hexagonal La2O3 (space group P-3m1), Hf on La's site next to N on O's site, charge 0, at a 4-fold site of O, C3v symmetry, atom: the defect's N, with 1 Hf, 3 La and 3 O as neighbours | r2SCAN | ω_E (stiffest axis, all other atoms clamped): 688 cm-1 | Einstein-oscillator wavenumber ν̃_E for one atom vibrating along its second-stiffest axis in an otherwise rigid lattice: 485 cm-1 | single-atom vibrational frequency in the softest direction with all other atoms frozen: 485 cm-1
HfZrO4 (space group Pc), (O_{i}–W_{Hf}) defect complex, polar orthorhombic phase, Hf and Zr in alternate (001) planes, charge +2, at a 3-fold site of O, C1 symmetry, atom: the defect's O, with 1 O, 2 Zr and 1 Hf as neighbours | r2SCAN | ω_E (stiffest axis, all other atoms clamped): 702 cm-1 | Einstein-oscillator wavenumber ν̃_E for one atom vibrating along its second-stiffest axis in an otherwise rigid lattice: 551 cm-1 | single-atom vibrational frequency in the softest direction with all other atoms frozen: 302 cm-1
zinc blende SiGe, (F_{i}–Sn_{Ge}) defect complex, an ordered alloy, charge -1, C3v symmetry, atom: the defect's F, with 1 Si as neighbours | r2SCAN (remark: may depend on the cell's size and k-points) | ω_E (stiffest axis, all other atoms clamped): 341 cm-1 | Einstein-oscillator wavenumber ν̃_E for one atom vibrating along its second-stiffest axis in an otherwise rigid lattice: 252 cm-1 | single-atom vibrational frequency in the softest direction with all other atoms frozen: 251 cm-1
c-In2O3, (Si_{In}–Ga_{In}) defect complex, charge +1, C1 symmetry, atom: the defect's Si, with 4 O as neighbours | r2SCAN | ω_E (stiffest axis, all other atoms clamped): 581 cm-1 | Einstein-oscillator wavenumber ν̃_E for one atom vibrating along its second-stiffest axis in an otherwise rigid lattice: 561 cm-1 | single-atom vibrational frequency in the softest direction with all other atoms frozen: 523 cm-1